Task: estimate the rVV10 result for a sheet of MoCrW<sub>2</sub>O<sub>12</sub> in Cm (1 ML) (remark: doubtful).
Answer: electron affinity (EA) 7.0 eV

Experiment gives bulk GaAgS2 (chalcopyrite, I-42d) a band gap of 2.73 eV (300 K).
Q: What does PBE0@PBE give for a (110) slab of tetragonal GaAgS<sub>2</sub> (d<sub>slab</sub> = 4.1 Å)?
A: The computed minimum direct band gap is 4.464 eV.

Q: What does PBEsol give for L12 PtPd<sub>3</sub> (remark: doubtful)?
A: The density of states within about 0.4 eV of the Fermi energy is 1.581 states/eV per atom.

Q: What does PBE+D3(BJ) give for a neutral missing sulfur atom (V<sub>S</sub>) (site 2 of 2) in 4H-SnS<sub>2</sub> in P6<sub>3</sub>mc (24-site supercell, μ_S at the S-rich limit)?
A: The E<sub>f</sub> is 1.8 eV.

Task: estimate the PBE result for germanium on the silicon site (Ge<sub>Si</sub>) in HgRh<sub>2</sub>Li<sub>4</sub>Si in R3m (1/4 substitution).
Answer: density of states within about 0.4 eV of the Fermi energy 0.382 states/eV per atom

Task: estimate the PBE result for platinum on the lithium site (Pt<sub>Li</sub>) in LiRbSe in P4/nmm (1/8 substitution).
Answer: total spin moment m<sub>s</sub> of the cell 1 μ_B and largest local spin magnetic moment μ<sub>spin</sub> 0.484 μ_B

Task: estimate the PBE result for a (100) slab of MnCaSi in P4/nmm (d<sub>slab</sub> = 3.9 Å) (remark: doubtful: it includes the strain energy of another functional's geometry).
Answer: surface energy 1.1 J m⁻²

Q: What does HSE06@PBE give for the (11-20) surface of MgZnSe2 in P3m1 (4.1 Å film)?
A: The computed energy gap is 3.7 eV.